wurtzite GaN with Mg on 16.7% of the cation sites and Si on 16.7% of the cation sites, stress-free, one quasi-random Ga32Mg8Si8N48 cell, single domain; r2SCAN+rVV10 (remark: this method missed its lab check); d33: 3.5 pm/V; d31: -1.7 pm/V; d15: -3.2 pm/V; d33,f (clamped film, along c): 2.55 pm/V
vacancy-compensated Nd-doped Pca2₁ HfO$_{2}$, Nd on 12.5% of cation sites and vacancies on 3.12% of O sites, stress-free, one quasi-random Hf28Nd4O62 cell, single domain, axis 1 the long one and 3 along the polarization as counted from fluorite; r²SCAN (remark: not checked against measurements; the polar phase is strongly distorted); d33: -0.5 pm/V; d31: -1.1 pm/V; d32: -1.2 pm/V; d15: 2.0 pm/V; d24: 9.0 pm/V; d33,f (clamped film, along c): -1.13 pm/V